DFT results

gas-phase reaction InMe2I → InMeI + Me by a collision-limit estimate on CCSD(T)//PBE0-D3(BJ) (remark: not checked against measurements) → common logarithm of an upper bound on the high-pressure-limit rate constant in s⁻¹ at 200 °C -10.0, common logarithm of an upper bound on the high-pressure-limit rate constant in s⁻¹ at 300 °C -5.1, common logarithm of an upper bound on the high-pressure-limit rate constant in s⁻¹ at 400 °C -1.6
gas-phase reaction Ir(allyl)(cod) → Ir(allyl) + cod, cod: 1,5-cyclooctadiene by a collision-limit estimate on ωB97M-V//PBE0-D3(BJ) (remark: not checked against measurements) → common logarithm of an upper bound on the high-pressure-limit rate constant in s⁻¹ at 200 °C -21.4, common logarithm of an upper bound on the high-pressure-limit rate constant in s⁻¹ at 300 °C -14.2, common logarithm of an upper bound on the high-pressure-limit rate constant in s⁻¹ at 400 °C -9.1
the gas-phase reaction GaF → Ga + F by a collision-limit estimate on ωB97M-V//PBE0-D3(BJ) (remark: not checked against measurements) → common logarithm of an upper bound on the high-pressure-limit rate constant in s⁻¹ at 200 °C -48.6, common logarithm of an upper bound on the high-pressure-limit rate constant in s⁻¹ at 300 °C -37.4, common logarithm of an upper bound on the high-pressure-limit rate constant in s⁻¹ at 400 °C -29.6
gas-phase reaction GaI3 → GaI2 + I by a collision-limit estimate on ωB97M(2)//PBE0-D3(BJ) (remark: not checked against measurements) → common logarithm of an upper bound on the high-pressure-limit rate constant in s⁻¹ at 200 °C -12.8, common logarithm of an upper bound on the high-pressure-limit rate constant in s⁻¹ at 300 °C -7.6, common logarithm of an upper bound on the high-pressure-limit rate constant in s⁻¹ at 400 °C -3.9
gas-phase reaction ZnH(OMe) → Zn(OMe) + H by a collision-limit estimate on ωB97M(2)//PBE0-D3(BJ) (remark: not checked against measurements) → common logarithm of an upper bound on the high-pressure-limit rate constant in s⁻¹ at 200 °C -20.9, common logarithm of an upper bound on the high-pressure-limit rate constant in s⁻¹ at 300 °C -14.4, common logarithm of an upper bound on the high-pressure-limit rate constant in s⁻¹ at 400 °C -9.8
gas-phase reaction [In(NH2)]2 → 2 In(NH2) by a collision-limit estimate on CCSD(T)//PBE0-D3(BJ) (remark: not checked against measurements) → common logarithm of an upper bound on the high-pressure-limit rate constant in s⁻¹ at 200 °C 4.9, common logarithm of an upper bound on the high-pressure-limit rate constant in s⁻¹ at 300 °C 7.2, common logarithm of an upper bound on the high-pressure-limit rate constant in s⁻¹ at 400 °C 8.8
gas-phase reaction Ba(EtCp)2 → Ba(EtCp) + EtCp by a collision-limit estimate on r²SCAN-D4//PBE0-D3(BJ) (remark: not checked against measurements) → common logarithm of an upper bound on the high-pressure-limit rate constant in s⁻¹ at 200 °C -18.6, common logarithm of an upper bound on the high-pressure-limit rate constant in s⁻¹ at 300 °C -11.7, common logarithm of an upper bound on the high-pressure-limit rate constant in s⁻¹ at 400 °C -6.9
the gas-phase reaction AsMe2(SiH3) → AsMe2 + SiH3 by a collision-limit estimate on r²SCAN-D4//PBE0-D3(BJ) (remark: not checked against measurements) → common logarithm of an upper bound on the high-pressure-limit rate constant in s⁻¹ at 200 °C -9.1, common logarithm of an upper bound on the high-pressure-limit rate constant in s⁻¹ at 300 °C -4.4, common logarithm of an upper bound on the high-pressure-limit rate constant in s⁻¹ at 400 °C -1.1